Calculated properties

We ran r2SCAN with semicore states on an In atom (bonded to 6 O at 2.17 to 2.32 Å) in a-InGaZnO₄ (cooling rate 270 K/ps) (quenched, defect-free, sample ID 8) (remark: such values missed their lab check, which had only other elements; a learned potential made the glass) and found that its QCC C_Q for In-115 is -221 MHz.

When an In atom (bonded to 6 O; 3.86 Å from the defect) at interstitial H (charge -1; as H on metal; nearest metals In at 1.8 Å, In at 2.1 Å, In at 2.8 Å, In at 2.8 Å and In at 2.8 Å) in amorphous In-Ga-Zn oxide (In:Ga:Zn = 10:1:1) is calculated with HSE06 on r2SCAN geometries (remark: such values missed their lab check, which had only other elements; a learned potential made the glass; usually not the lowest form at this charge), the QCC C_Q for In-115 is 126 MHz.